With HISS, we obtain for Ge4NbTi (#22) (remark: without LO-TO splitting) a highest Γ-point phonon frequency of 297 cm^-1.
With hybrid DFT (HSE06), we obtain for Ba3Bi2Ca3H3Sb (#155) (at 2 GPa) a lattice parameter along the a axis of 8.945 Å, a lattice parameter c of 14.34 Å, a ρ_calc of 5.390 g/cm3, a mean nearest-neighbour (NN) spacing of 2.679 Å, a minimum first-shell coordination distance d_min of Sb of 2.959 Å and a largest Sb–ligand distance in the first coordination shell of 2.959 Å.
Calculations on Al2As2Ga2GeSe (#5) with MACE-MPA-0+D3(BJ) (machine-learned potential) yield an aggregate shear-wave velocity VS of 2.543 km s⁻¹ and a Debye temperature from elastic constants of 297.5 K.
With DFT (r2SCAN), we obtain for AsBr2ClZn3 (#6) a ρ_calc of 4.069 g/cm3, a mean nearest-neighbour (NN) spacing of 2.394 Å, a lattice parameter along the a axis of 6.650 Å, a lattice parameter b of 4.096 Å, a lattice parameter c of 6.989 Å and a conventional-cell β of 90.85 degrees.
Calculations on BaCuAgSnS3Se (P1) with DFT-PBEsol yield a CBM effective mass of 0.31 m₀.
Calculations on AlAs3In5Sb3 (#156) with DFT-PBEsol yield an enthalpy of formation of -0.12 eV atom⁻¹.
With hybrid DFT (HSE06), we obtain for AlGaIn2P4 (#6) a minimum first-shell coordination distance d_min of Al of 2.356 Å and a largest Al–ligand distance in the first coordination shell of 2.429 Å.
Calculations on Y4N2Br3Cl3 (Cm) with DFT (r2SCAN) yield a hole conductivity effective mass (directional harmonic mean) of 2.734 m₀, a Γ-point frequency of the computational cell's topmost phonon branch of 599.4 cm^-1 and an alloy formation enthalpy from the C2/m parent compounds Y2NCl3 and Y2NBr3 of 0.337 meV atom⁻¹.
Calculations on CsHgI6In (#149) with DFT-PBEsol (remark: without LO-TO splitting) yield a highest Γ-point phonon frequency of 144 cm^-1.
With AM05, we obtain for Ge3La2Rh4Zn (#115) (remark: doubtful: it includes the strain energy of another functional's geometry) an enthalpy of formation of -0.79 eV atom⁻¹.
Calculations on In2NbRh4Ta3 (#38) (+1.6% biaxial strain in the (010) plane) with DFT (r2SCAN) (remark: without LO-TO splitting) yield a highest Γ-point phonon frequency of 240 cm^-1.
With hybrid DFT (HSE06), we obtain for Cd3SSeTe (#44) (on the lattice of Hg3SSeTe) a computed bandgap energy of 1.35 eV.
Calculations on IO2F (Cc) (+3% biaxial strain in the (010) plane) with QSGW yield a computed bandgap energy of 5.01 eV.
With r²SCAN+rVV10+SOC, we obtain for BrFGe (#31) a volume of 21.6 Å^3/atom.
Calculations on GeLiNiSc (#216) with MACE-MPA-0+D3(BJ) (machine-learned potential) yield an enthalpy of formation of -0.71 eV atom⁻¹.
With DFT (LDA), we obtain for hexagonal GeSb4Te7 (P-3m1) (+1.6% uniaxial strain along [1-100]) a strain energy per atom of 1.442 meV atom⁻¹ and a uniaxial stress (tension positive) of 0.983 GPa.
With PET-OMat-S+D3(BJ) (machine-learned potential), we obtain for Mg4SeTe3 (#121) (-1.6% biaxial strain in the (001) plane) a strain energy per atom of 1.769 meV atom⁻¹ and an average in-plane normal stress (+ tensile, − compressive) of -0.605 GPa.
Calculations on Hg5Se2Te3 (#160) with Stillinger-Weber (force field) (remark: without LO-TO splitting) yield a highest Γ-point phonon frequency of 206 cm^-1.
With TASK, we obtain for diamond cubic Si (Fd-3m) a computed direct band gap of 2.775 eV. Experiment gives Si (Fd-3m) a smallest direct gap of 3.4 eV (diamond, approximate).
With DFT (r2SCAN), we obtain for VMnGa (I4mm) (-0.75% uniaxial strain along [001]) a lowest zone-centre optic mode frequency (negative when imaginary) of 195.8 cm^-1.
With DFT-PBEsol, we obtain for PtSr2Zn (#38) a bulk elastic modulus of 38 GPa.
Calculations on HgMg3O4 (#25) with DFT-PBEsol (remark: without LO-TO splitting) yield a highest Γ-point phonon frequency of 591 cm^-1.
With PET-OMAD-S (machine-learned potential), we obtain for dicobalt nitride (Co2N) (#58) (+0.8% biaxial strain in the (001) plane) a strain energy per atom of 1.370 meV atom⁻¹ and an average in-plane normal stress (+ tensile, − compressive) of 3.079 GPa.
Calculations on hafnium ditelluride (HfTe2) (#186) (at 6 GPa) with r²SCAN+D3(BJ) yield a lowest zone-centre optic mode frequency (negative when imaginary) of 29.39 cm^-1.
With DFT-PBEsol, we obtain for MgS2Zn (#115) (+2% biaxial strain in the (001) plane, other dimensions held) (remark: without LO-TO splitting) a highest Γ-point phonon frequency of 328 cm^-1.
With HSEsol, we obtain for S3Se3TiZr2 (#156) (on the lattice of HfZr2S3Se3) a computed direct band gap of 1.054 eV.
Calculations on Ga4PN2Sb (Pm) with DFT-PBEsol (remark: doubtful: it relaxed to a cell whose proportions differ from the given one's by over 8%) yield a DOS near EF (about ±0.2 eV) of 0.159 states/eV per atom, a G_VRH of 48.86 GPa, a Young's modulus (Voigt–Reuss–Hill average) of 125.8 GPa, a Poisson's ratio (Voigt–Reuss–Hill average) of 0.287, a longitudinal acoustic velocity (polycrystalline average) of 5.292 km s⁻¹ and an aggregate shear-wave velocity VS of 2.893 km s⁻¹.
With HISS, we obtain for KAgC2 (P4/mmm) a lowest zone-centre optic mode frequency (negative when imaginary) of 69.18 cm^-1.
Calculations on CrRuTaV (#99) with DFT (r2SCAN) yield a volume of 14.0 Å^3/atom.
With LDA (VWN), we obtain for Au4HfMn (#12) a computed bandgap energy of 0.00 eV.
With DFT-PBEsol, we obtain for Se3Ta2 (#11) (-2.4% biaxial strain in the (100) plane) (remark: without LO-TO splitting) a highest Γ-point phonon frequency of 293 cm^-1.
Calculations on rock-salt BaTe (Fm-3m) (-1.5% biaxial strain in the (001) plane) with DFT (LDA) yield a computed direct band gap of 1.970 eV.